Simulation summary

| crystal | space group | case | method | remark | result |
|---|---|---|---|---|---|
| bond scission of adsorbed CHCNH that gives CCNH* and H* on platinum (111) | - | - | harmonic transition-state theory on rev-vdW-DF2 | this method missed its lab check on barriers | lg(k_fwd/s⁻¹) at 200 °C 5.5; lg(k_fwd/s⁻¹) at 300 °C 6.9; lg(k_fwd/s⁻¹) at 400 °C 7.9; log10 of the reverse reaction rate per site in s⁻¹ at unit coverages and 300 °C 6.5 |
| sapphire (Al₂O₃) | - | Au substitutional on Al (Au_Al), spin magnetic moments of 0 and 1 μB in charge states +2 and +1, respectively | DD-r2SCAN | - | mass-weighted lattice relaxation ΔQ between the +2 and +1 charge states 1.58 amu^½ Å; largest shift in atomic position between the relaxed +2 and +1 charge states 0.17 Å |
| bond scission of adsorbed CH₃CHCHC that gives CH₃CCHC* and H* on rhodium (100) | - | - | RPBE//rev-vdW-DF2 | - | forward activation barrier from the adsorbed reactant 0.92 eV |
| one Li atom on free-standing monolayer 1H-MoS2 with one S vacancy in the upper face, at 6% biaxial tension | - | - | r2SCAN+rVV10 | not checked against measurements | energy barrier for penetration through the sheet from above, measured from the landing site 1.91 eV; through-layer migration barrier for an atom landing on the lower face, relative to its landing site 2.14 eV |
| gallium zinc oxide (amorphous, 5 Ga per 1 Zn) | - | O atom (neighbours Ga at 1.82 Å (which has 4 O), Zn at 1.99 Å (5 O), Zn at 2.04 Å (6 O), Ga at 2.29 Å (5 O)), quenched structure 3, no defects, broadening of 1 eV, energy axis shifted so the ZnO peak matches experiment | r2SCAN with a full core hole | not checked against measurements; a learned potential made the glass | absolute height of the 1st of 2 peaks in the oxygen K-edge absorption spectrum 1.10 Mb; σ_abs at O K-edge peak 2 of 2 0.72 Mb |
| indium zinc oxide (amorphous, 1 In per 5 Zn) | - | Zn atom (bonded to 4 O; 3.78 Å from the defect) at interstitial H (charge -1; as a hydroxyl; nearest metals Zn at 2.3 Å, Zn at 2.5 Å, Zn at 2.5 Å, Zn at 2.5 Å and In at 2.8 Å) | r²SCAN | such values missed their lab check; a learned potential made the glass; it may ionize in a larger cell; metals trap two of the electrons, and in HSE06 such forms are almost never as stable as charge +1; includes a lasting rearrangement of the glass | QCC C_Q for Zn-67 11.6 MHz; EFG asymmetry parameter η 0.55 |
| monoclinic ZrO₂ | - | La-Ti pair (La_Zr–Ti_Zr), charge 0, spin 1/2, about C1 symmetry, nucleus: O with 1 O at 2.16 Å and 3 Zr at 2.16 to 2.20 Å, with the most spin | HSE06 | a lower, rearranged state exists | local p-channel spin population (PAW-sphere projection) 0.539 electrons |
| product complex of the gas-phase reaction Sc(N(CH₃)₂)3 + Si₂H₆ → Sc(N(CH₃)₂)2(SiH₃) + SiH₃N(CH₃)₂ (silylation) | - | multiplicity: singlet | ωB97X-D3(BJ) | - | d(Sc–N) for the bond broken by the reaction 2.28 Å; Sc-N MBO (bond broken on reaction) 0.33; length of the silicon–silicon bond that breaks during the reaction 5.29 Å; Mayer bond order of the silicon–silicon bond that breaks during the reaction 0.00; Sc–Si distance (bond formed in the reaction) 2.76 Å; Sc–Si Mayer BO (bond made in the reaction) 0.82 |
| 3C-SiC | - | Ag substitutional on Si (Ag_Si), 3C polytype, charge 0, spin 3/2, about Td symmetry, nucleus: Si with 4 C at 1.88 to 1.89 Å, 6.18 Å from the atom with the most spin, mean of 12 alike | r2SCAN on HSE06 geometries | the isotropic part lacks core polarization | isotropic hyperfine constant a(²⁹Si) -0.85 MHz; b(²⁹Si) (A∥ = a + 2b) -0.36 MHz |
| gas-phase reaction In(OH)Cl₂ + H₂O → In(OH)₂Cl + HCl | - | - | PW6B95-D3(BJ)//ωB97X-D3(BJ) | - | ΔH_rxn at 298 K 81.9 kJ/mol |
| bare tetragonal SrTiO3(001), TiO2-ended | - | ordered monolayer of the sulfonic acid C12H26O3S (R-SO3H → RSO3* + H*, R = dodecyl, H* on a surface anion), Γ = 2.2 molecules nm⁻², 2/cell | BEEF-vdW on rev-vdW-DF2 geometries | this kind of calculation missed its lab check; such changes were mostly too negative | surface-dipole contribution to the work function change on coating (vacuum-level step, no band bending) 0.56 eV |
| cubic BN (F-43m) with Mg on 6.25% of the B sites (5.3×10²¹ cm⁻³) | - | periodic array of neutral dopants, at the undoped r2SCAN lattice, no spin-orbit coupling | HSE06 on r2SCAN geometries | not checked against measurements; the band is ill-defined at some k-points; the mass is rough, as the band is strongly mixed | band velocity renormalization v/v_undoped at the Fermi surface (corrected for Brillouin-zone folding) 0.74 |
| P adatom layer on RuAl(110) terminated by both Al and Ru atoms | - | periodic surface cell of 1.01 square nanometres | optB88-vdW//rev-vdW-DF2 | not checked against measurements | average formation energy per adsorbate at a coverage of 13.8 nm⁻², relative to gas-phase PH₃ and H₂ -1.03 eV; average formation energy per adsorbate at a coverage of 15.8 nm⁻², relative to gas-phase PH₃ and H₂ -0.82 eV |
| amorphous In-Ga oxide (In:Ga = 1:5) | - | O atom (bonded to 1 In and 2 Ga; 3.20 Å from the defect) (the lower in shift of 2 such) at an O vacancy (charge 0; the missing O was bonded to 3 Ga; nearest metals Ga at 1.4 Å, Ga at 1.6 Å, Ga at 2.8 Å, Ga at 3.2 Å and Ga at 3.4 Å) | r²SCAN | not checked against measurements; a learned potential made the glass; with the core hole its sign may differ | initial-state O 1s core-level binding energy shift relative to the O average in the defect-free film -0.17 eV; initial-state chemical shift of the O 1s XPS binding energy from the same atom's defect-free value 0.07 eV |
| Ru(Me-amd)2(CO)2 adsorbed on Ru(0001) precovered with 5.0 O per nm² | - | 1.59 nm² cell, Me-amd: N,N'-dimethylacetamidinate | RPBE//rev-vdW-DF2 | the same calculation in rev-vdW-DF2 missed its lab check on clean surfaces | surface binding energy of the adsorbate, E_b (negative if bound) 0.35 eV; ΔE_ads relative to the clean surface (positive = weaker adsorption) 1.13 eV |
| gallium zinc oxide (amorphous, 2 Ga per 1 Zn) | - | O atom (bonded to 2 Ga and 1 Zn; 3.35 Å from the defect) at interstitial H (charge -1; as a hydroxyl; nearest metals Ga at 2.4 Å, Zn at 2.6 Å, Zn at 2.7 Å, Zn at 3.1 Å and Ga at 3.2 Å) | r²SCAN | not checked against measurements; a learned potential made the glass; metals trap two of the electrons; without the cell's charged background, about 0.2 eV higher per unit of positive charge; with the core hole its sign may differ | initial-state O 1s core-level binding energy shift relative to the O average in the defect-free film 0.12 eV; initial-state chemical shift of the O 1s XPS binding energy from the same atom's defect-free value -0.12 eV |
| CH₃CH₂OH* → CH₃CHOH* + H* on Cp-precovered Mo(110) (2.3 Cp/nm²) | - | periodic surface cell of 1.75 square nanometres | optB88-vdW//rev-vdW-DF2 | the same calculation in rev-vdW-DF2 missed its lab check on clean surfaces' barriers | forward activation barrier from the adsorbed reactant 0.94 eV; reverse barrier referenced to the products adsorbed separately 1.28 eV |
| amorphous ZrO2 on amorphous Al2O3 | - | O atom (bonded to 3 Zr at 2.07 to 2.19 Å; 1.6 Å from the defect's centre; 2.6 Å into the amorphous ZrO2 from the interface) at an O vacancy (charge +2; 4.1 Å into the amorphous ZrO2 from the interface) in a stack | r2SCAN ΔSCF on HSE06 geometries | atoms' shifts narrowly missed their lab check; one small model of the interface; includes a wider rearrangement of the stack | O 1s CLS vs. the same atom with the defect absent 0.37 eV |
| short-circuited Ti(0001)/wurtzite ZnO(0001)/Ti(0001) capacitor | - | 8 cation layers, hcp Ti electrodes strained to the film's in-plane lattice, single domain | LDA on r2SCAN+rVV10 geometries | the same calculation in r2SCAN+rVV10 missed its lab check; an electrode reconstructed; an interface reacted; carriers spilled into the film in r2SCAN+rVV10, so barriers and fields reflect a pinned band edge, not the interface; includes any change in the interface's bonding | change in electron barrier height on polarisation reversal (pointing away from the electrode minus towards it) -0.50 eV |
| rhombohedral LaAlO₃ | - | Mg-vacancy pair (Mg_Al–V_O), ground-state structure at each charge state q | HSE06 | rough, as the host's stress is far from linear; not checked against measurements | relaxation volume for q = -1, E_F at the VBM 5.1 Å3; relaxation volume in charge state -1 with the Fermi level at the conduction band minimum 6.5 Å3; dΔE_f/dε for (001) in-plane biaxial strain (positive in tension), q = -1, ε_F = 0 at the VBM -97 meV/%; minimum ∂E_form/∂ε over orientations, uniaxial tension along [100] with lateral relaxation, charge state -1, Fermi level at E_v -76 meV/%; max. dE_f/dε over orientations (uniaxial stress ∥ [100], tensile ε > 0, q = -1, E_F = E_VBM) 7 meV/% |
| indium zinc oxide (amorphous, 1 In per 2 Zn) | - | Zn atom (bonded to 5 O at 1.95 to 2.45 Å), sample 6, generated by quenching, no defect introduced | r2SCAN with semicore states | such values missed their lab check; a learned potential made the glass | QCC C_Q for Zn-67 -24.3 MHz |
| intermediate in the aqueous oxidation of AlCl₂(H₂O)-NH₂ (a cluster model of AlN) by H₂O₂ at the Al-N bond | - | 3 further explicit waters, etchant at 1 mol/L, multistep oxidation; at this point: with the bond whole and a new group other than water on the metal | B3LYP-D4/C-PCM | - | Al(central)–N(leaving) bond length 2.013 Å |
| ScF₃ (bulk) | Pm-3m | etch reaction ScF3(s) + CH3COOH(g) → ScF2(CH3COO)(g) + HF(g) | RPBE//r2SCAN+rVV10 | only r2SCAN+rVV10 has a lab check's verdict | ΔE_rxn per atom removed (overall reaction) 2.19 eV |
| orthorhombic-phase Hf₀.₅Zr₀.₅O₂ layer contacted on both sides by tungsten (001) | - | interstitial H (1.4 Å outside the electrode's outer plane that the polarization points towards; nearest its centre are H at 0.0 Å, W at 1.8 Å and Hf at 2.0 Å) in a stack | PBEsol on r2SCAN geometries | atoms' shifts narrowly missed their lab check; one small model of the interface | initial-state O 1s XPS shift produced by the defect at a single atomic site 3.0 Å from its center -0.01 eV; initial-state O 1s XPS shift produced by the defect at a single atomic site 3.1 Å from its center 0.02 eV; initial-state O 1s XPS shift produced by the defect at a single atomic site 3.2 Å from its center -0.01 eV; initial-state W 4f XPS shift produced by the defect at a single atomic site 3.3 Å from its center 0.04 eV; initial-state ΔBE(W 4f) due to the defect (single atom, lower ΔBE of 2 site types 3.4 Å from defect center) -0.04 eV; initial-state contribution to the defect-induced W 4f binding-energy shift ΔE_B of an individual atom 3.4 Å from the defect center (algebraically higher of 2 distinct shifts at that distance) 0.02 eV |
| α-cristobalite SiO2(101) with 4.9 single silanols per nm² | - | reaction O-H* + SbI3 → O-SbI2* + HI (first ligand exchange), 1.63 nm² cell | r2SCAN+rVV10 | this method missed its lab check on barriers; a higher saddle may lie on the way | E_a from the adsorbed state 0.93 eV; E_TS − E(separated reactants) 0.16 eV; energy barrier of the reverse surface reaction, from adsorbed products 0.13 eV; overall energy barrier including desorption (largest rise from any state to a later one) 1.22 eV |
| ZrSiO₄ | I4₁/amd | P-H pair (P_Si–Hᵢ), charge 0, atom: P with 1 H at 1.39 Å and 4 O at 1.61 to 1.67 Å, part of the defect | r²SCAN | - | ground-state Bader charge of P 3.55 e |
| InGaZnO4 | P2/m | Ga on Zn's site next to a vacancy of In, with its cations ordered, on the In site with 6 O neighbours at a mean 2.19 Å, net spin 1 μB at charge -1 and 0 μB at charge -2 | r²SCAN | such energies were too low in their lab check | vertical emission energy for radiative electron capture at charge state -1 0.78 eV; Franck-Condon photoionization energy for hole release from charge -1 1.01 eV |
| Ga₂O₃ (amorphous) | - | one Kr atom, at one cell's bottleneck, in a ring of 6 Ga and 6 O atoms, centred 1.16 Å from the nearest atom of the undisturbed glass, closest contact Kr to O 2.64 Å | rev-vdW-DF2 on r2SCAN+rVV10 geometries | not checked against measurements; a learned potential made the glass; bonds of the glass change; a lower path may be missing | E_a for permeation (highest transition state on the easiest route through the glass vs. the free gas) 5.40 eV; diffusion barrier (highest point on the lowest-barrier path through the glass, relative to the lowest-energy site) 4.73 eV |
| Sb occupying Si sites at the coincidence-lattice interface of tetragonal WSi₂(110) against Ta-terminated TaN(0001) (WC structure) | - | substitution at the most compressed Si site, coverage one solute per 0.71 nm², 4 and 9 surface cells matched, relative rotation 0.2°, TaN strained 3.1% and 2.3% | r²SCAN | not checked against measurements; an idealized interface, with no sites tried inside the TaN | energy change on moving the solute from a substitutional site in bulk WSi₂ to the segregation site 0.23 eV |
| initially bare rutile SnO2(110), after replacing 4.7 O per nm² by 2 Br each | - | 1.29 nm² cell | r2SCAN+rVV10 | from a provisional projection; sensitive to the slab's thickness | ICOHP_avg,before of retained Sn–O back bonds for surface Sn that ends up bonded to 1 added Br -5.00 eV; mean ICOHP of the intact Sn–O back bonds after modification, for surface Sn bonded to 1 added Br -4.42 eV |
| reaction NiCp(NO)* → Ni(cyclo[CCHCHCHCH])(NO)* + H* on Ni-terminated δ-Ni2Si(100) (axes b < a < c) precovered with 15.3 Si per nm² | - | periodic surface cell of 1.05 square nanometres | harmonic transition-state theory on optB88-vdW//rev-vdW-DF2 | the same calculation in rev-vdW-DF2 missed its lab check on clean surfaces' barriers; the surface itself rearranges; an adsorbed state may be short-lived; a lower path, on which other bonds change too, may exist | log10 of the reverse reaction rate per site in s⁻¹ at unit coverages and 300 °C -10.4 |
| H interstitial near the interface between HfO₂/SiO₂ and Si₀.₇₅Ge₀.₂₅(001) strained to Si | - | 0.6 Å into the Si0.75Ge0.25 from interface 1, the upper (001) face of Si0.75Ge0.25 against SiO2, bonded to 2 Si at charge +1, bonded to 1 Si at charge -1 | r²SCAN | one site in one model; shallow levels aren't counted; its rebonding leaves an atom further out short of a bond | stable charge state at the VBM of Si₀.₇₅Ge₀.₂₅ 1 e; equilibrium charge state with E_F at the conduction band edge of Si₀.₇₅Ge₀.₂₅ -1 e |